formula & space group & case & functional & remark & result \\
\hline
a-SiO₂ (4.1 OH/nm²) & - & reaction O-H* + Ru(tmm)(CO)3 → O-Ru(CO)3(tmm·H)* (Ru(tmm)(CO)3 = tricarbonyl(trimethylenemethane)ruthenium) at a full inhibitor layer of benzotriazole (bound by benzotriazole + OH* → C6H4N3* + H2O; 2.1 per nm²), in-plane cell area 1.45 nm², pressure of the gas 10 Pa & transition-state theory on HSE06-D3(BJ)//r2SCAN+rVV10 & not checked against measurements; one patch of a glass that a learned potential made; the product can fall back, so it assumes a further step that takes 1 s; the slab has a lower form; with estimated vibrations & log10 of the net rate per site in s⁻¹ at 150 °C, ignoring competing reactions -10.1; log10 of the net rate per site in s⁻¹ at 250 °C, ignoring competing reactions -9.2; log10 of the net rate per site in s⁻¹ at 350 °C, ignoring competing reactions -10.0 \\
RuAl(110) with 1.0 Br per nm² on its terrace & - & etch step *AlBr + *Br → AlBr2(g) (the Al is an adatom, and takes Br from the terrace), 1.00 nm² cell & r2SCAN+rVV10 & not checked against measurements; r2SCAN+rVV10's magnetism here may be an artefact; the open-shell product is less sure & energy of reaction with the products at infinite separation 4.24 eV \\
pristine TiN(100) & - & reaction Hf(OiPr)4 → C12H27HfO4* + H* (by C-H scission, with the H going to the surface's N; Hf(OiPr)4 = tetraisopropoxohafnium), 1.78 nm² periodic slab model & r2SCAN+rVV10 & - & interatomic distance across the newly formed H–N bond in the relaxed product 1.02 angstrom \\
In-Ga-O in the amorphous phase (In:Ga at. ratio 1:1) & - & Ga atom (neighbours O at 1.87, 1.90, 1.91, 1.93 and 2.29 Å; nearest metal Ga at 3.10 Å; 3.94 Å from the defect) at an O vacancy (charge +2; the missing O was bonded to 1 In and 2 Ga; nearest metals In at 2.1 Å, Ga at 2.2 Å, Ga at 2.3 Å, Ga at 2.7 Å and Ga at 3.2 Å) & LAK on r2SCAN geometries & such values missed their lab check; a learned potential made the glass; includes a lasting rearrangement of the glass & ⁷¹Ga C_Q 25.6 MHz; electric field gradient asymmetry parameter 0.39 \\
surface reaction IrCl(ads) + H(ads) → Ir(ads) + HCl(ads) on Si-terminated IrSi(011) (b < a < c setting) & - & - & harmonic transition-state theory on RPBE//rev-vdW-DF2 & only an estimate, as no saddle converged & log10 of the forward rate constant in s⁻¹ at 200 °C, per site at unit coverages -3.6; log10 of the forward rate constant in s⁻¹ at 300 °C, per site at unit coverages -0.7; log10 of the forward rate constant in s⁻¹ at 400 °C, per site at unit coverages 1.3; common logarithm of the rate constant of the back reaction in s⁻¹ per site, at 300 °C and unit coverages 10.0 \\
Sc₃TlB & Pm-3m & structure optimized with r2SCAN & PBEsol + Boltzmann transport with a constant mean free path & the same calculation in r2SCAN missed its lab check & Hall carrier concentration nH at 295 K (from the magnitude of the mean RH) 1.24 ×10²² cm⁻³; Hall mobility at 295 K divided by the mean free path in nm 2.72 cm²/(V s) \\
gaseous LaEtCl2 & - & name: dichloro(ethyl)lanthanum & ωB97M-V without VV10//ωB97X-D3(BJ) & not checked against measurements & mean electronic polarisability at zero frequency 15.0 Å³ \\
iPr-amd adsorbed on Al-terminated θ-CuAl2(001) & - & iPr-amd: N,N'-diisopropylacetamidinate & rev-vdW-DF2 & - & d(N_ads–Al_surf), shortest 1.96 angstrom; max. C-C bond length (adsorbate) 1.53 angstrom; r_max(C–N), adsorbate-internal bonds 1.49 angstrom \\
iridium & Fm-3m & isolated 2.32 nm thick (110) slab, conduction along [1-10] at 300 K, 17 atomic planes thick & PBEsol on rescaled r2SCAN geometries & not checked against measurements & Sharvin conductance per unit width 46.7 G₀/nm; specific ballistic conductance Gb/A 1.57 ×10¹⁵ S/m²; ballistic conductance per unit area normalised by its bulk value 0.768; electrical conductivity normalized to the bulk value for the same constant relaxation time 0.582 \\
bare Rh(111) & - & surface Rh atom (bonded to 9 Rh, and to Cl of the adsorbate; 0.1 Å above the adsorbate-free surface's top heavy atom) beside intact adsorbed HCl, coverage 1.01 per nm² & r2SCAN ΔSCF on r2SCAN+rVV10 geometries & at best metastable, as a reacted form is lower & Rh 3d5/2 XPS peak position on a Fermi-referenced binding-energy scale calibrated with one measured line 306.91 eV; XPS chemical shift of Rh 3d5/2 from the substrate component -0.31 eV; initial-state component of the Rh 3d5/2 binding energy shift with respect to the substrate line -0.38 eV; core-hole screening contribution to the Rh 3d5/2 BE shift relative to the substrate signal 0.07 eV \\
PdH & Fm-3m & r2SCAN structure & DFT (r2SCAN) & the lattice has imaginary phonons at 295 K in one or more functionals & G/A (ballistic) across (001) 0.839 ×10¹⁵ S/m²; G/A (ballistic) across (110) 0.844 ×10¹⁵ S/m²; G/A (ballistic) across (111) 0.824 ×10¹⁵ S/m² \\
AlF3 adsorbed on Al-terminated γ-TiAl(110) & - & - & detailed balance with unit sticking on rev-vdW-DF2 & this method missed its lab check on binding energies & log10 of the desorption rate constant in s⁻¹ at 200 °C -5.8; log10 of the desorption rate constant in s⁻¹ at 300 °C -1.9; log10 of the desorption rate constant in s⁻¹ at 400 °C 0.8 \\
theta-Al₂O₃ (100) slab model (space group C2/m, 6 cation layers, no substrate) & - & indexed on a 11.8 × 2.9 × 5.6 Å cell, 2×1 cell, with 2 × (O replaced by NH) on each face per 33 Å² cell & one-shot HSE06 on r2SCAN+rVV10 orbitals and geometries & this method missed its lab check; sensitive to the arrangement of H; the k-mesh can miss a band edge & IE from the bulk valence band edge (two-face mean) 6.65 eV \\
the aqueous cleavage of the Si-O bond of Si(OH)2-O in the ring Si(OH)2O(Si(OH)2O)3 (a cluster model of SiO2) by HF & - & 3 further explicit waters, etchant at 1 mol/L, associative path & LC-ωPBE-D3(BJ)/SMD//B3LYP-D4 & this method missed its lab check; in ωB97M-V/SMD it lies below a neighboring minimum, so is no barrier from that side & ΔG(separated reactants → TS2) at 25 °C (H transfer) 28.9 kJ mol⁻¹; G_rel of the 3rd TS (H transfer, T = 25 °C, zero at separated reactants) 36.0 kJ mol⁻¹ \\
Ru interstitial in a-La₂O₃ & - & +4 charge state, Fermi level at the middle of the gap, averaged over supercells using the most stable site in each & DD-PBE0 on r2SCAN geometries & not checked against measurements; a learned potential made the glass; the glass settled further in some cells; this method may prefer other sites & insertion energy relative to an isolated Ru atom -3.79 eV \\
monoclinic Hf₀.₅Zr₀.₅O₂, space group P21/c, with C substituted on 3.12% of the cation sublattice & - & fully relaxed Zr₁₆Hf₁₅CO₆₄ supercell, one special quasi-random structure & DFT-PBEsol & not checked against measurements & computed bandgap energy (counting any defect levels) 3.7 eV \\
BH₃(ads) on (CH₃)₃CN-precovered Mo(110) with a (CH₃)₃CN areal density of 2.9 × 10^14 cm⁻² & - & periodic surface cell of 1.75 square nanometres & r2SCAN+rVV10//rev-vdW-DF2 & the same calculation in rev-vdW-DF2 missed its lab check on clean surfaces & adsorption energy, with more negative values meaning stronger binding -3.11 eV \\
aqueous cleavage of the Si-N bond of Si(SiH3)(NH2)2-NHSiH3 (a cluster model of silicon-rich nitride) by acid hydrolysis with H3O⁺ & - & 1 M etchant, 3 more waters treated explicitly, associative channel & LC-ωPBE-D3(BJ)/SMD//B3LYP-D4 & this method missed its lab check; the change with temperature is unreliable; probably overstates the barrier, as another protonated group would leave first; ωB97M-V's Si-N barriers are far below those from measured etch rates & common logarithm of the transition-state theory (TST) rate per bond per second in 1 molar etchant at 80 °C 3.3; common logarithm of the transition-state theory (TST) rate per bond per second in 1 molar etchant at 160 °C 4.8 \\
monoclinic hafnia & P2₁/c & lanthanum atom occupying a hafnium lattice site neighboring a vacancy on the oxygen sublattice, charge 0, spin 1/2, on the O site with 3 Hf at a mean 2.08 Å, about C1 symmetry, nucleus: Hf with 7 O at 2.03 to 2.26 Å, 3.52 Å from the atom with the most spin & PBEsol on HSE06 geometries & hardly checked against measurements for such a metal; the orbital term is left out, and may be large; the isotropic part lacks core polarization & ¹⁷⁷Hf isotropic hyperfine parameter a_iso 16.7 MHz; dipolar ¹⁷⁷Hf hyperfine coupling constant T (A∥ = a_iso + 2T) 0.70 MHz \\
CuAu-type In₀.₅Ga₀.₅As & - & vacancy-mediated phosphorus diffusion on the arsenic sublattice, an ordered alloy, path: the lowest for long-range travel within one plane, charge +1 & DFT-PBEsol & not checked against measurements & diffusion energy barrier 2.18 eV \\
gas-phase reaction WOI3 → WI3 + O & - & - & a collision-limit estimate on ωB97M-V//PBE0-D3(BJ) with Lindemann falloff & not checked against measurements & log10 of the upper limit to the rate constant in s⁻¹ at 300 °C in 100 Pa of N₂ -43.6 \\
monoclinic zirconium dioxide & - & vacancy on the oxygen sublattice neighboring interstitial hydrogen, charge +1, at a 3-fold site of O, C1 symmetry, atom: the defect's H, with 3 Zr and 2 O as neighbours & DFT (r2SCAN) & the H fills the vacancy & Einstein frequency along the stiffest axis (all other atoms fixed) 1306 cm⁻¹; ν̃_E (intermediate-stiffness axis, all other atoms fixed) 1067 cm⁻¹; single-atom vibrational frequency in the softest direction with all other atoms frozen 725 cm⁻¹ \\
amorphous Hf₂Si₂O₅N₂ network & - & reaction Hf-N + NH3 → Hf-NH2 + H-N of one molecule with one Hf-N bond, at one 2.01 Å bond picked for a low transition state and for a low product, with the attacked Hf bonded to 4 O and 2 N, and the leaving N to 2 Si and 1 Hf at angles of 121° and 138° to the bond & r2SCAN+rVV10 & a learned potential made the glass; other bonds change too & ZPVE contribution to the reactant-complex energy (w.r.t. the infinitely separated molecule and glass) 0.13 eV \\
In-Zn-O in the amorphous phase (In:Zn at. ratio 1:2) & - & O atom (bonded to 2 In and 2 Zn; 3.21 Å from the defect) (the higher in coupling of 2 such) at an O vacancy holding one H (charge -1; as H on metal; the missing O was bonded to 4 In; nearest metals In at 1.9 Å, In at 2.2 Å, In at 2.3 Å, In at 2.7 Å and Zn at 2.9 Å) & LAK on r2SCAN geometries & such values missed their lab check; a learned potential made the glass; it may ionize in a larger cell; metals trap two of the electrons, and in HSE06 such forms are almost never as stable as charge +1 & ¹⁷O quadrupole coupling constant (C_Q) 3.04 MHz \\